First-principles data

## BaAg2 [P6/mmm]
r²SCAN results
bulk elastic modulus: 37 GPa

## Ta₂V₃Cu [P6₃/mmc]
r²SCAN results
bulk elastic modulus: 206 GPa

## NaNiAsO4 [R-3]
r2SCAN+U results
bulk elastic modulus: 79 GPa

## Y₆SbAs₂S₃ [C2/m]
r²SCAN results
bulk elastic modulus: 83 GPa

## NiSO₄ [Cmcm]
r2SCAN+U results
bulk elastic modulus: 94 GPa

## Cs₂NbF₆ [P3̄m1]
r²SCAN results
bulk elastic modulus: 26 GPa

## ordered W₀.₈₇₅Mo₀.₁₂₅Se₂ [P6̄m2]
r2SCAN+rVV10 results
bulk elastic modulus: 52 GPa

## C₁₆H₁₁OCl [P1]
r2SCAN+rVV10 results
bulk elastic modulus: 12 GPa

## TiNb₆Mn₂ [C2/m]
r²SCAN results
bulk elastic modulus: 127 GPa

## MgIn₂As₂ [P6₃/mmc]
r²SCAN results
bulk elastic modulus: 55 GPa

## BaMg₄Zn₄ [P4₂/nmc]
r²SCAN results
bulk elastic modulus: 40 GPa

## CuAl₂Si₂O₇F₂ [Pnma]
r²SCAN results
bulk elastic modulus: 139 GPa